First-principles data

* intermetallic PtAg2 (#164): r2SCAN shear elastic modulus 49 GPa, Young's modulus 133 GPa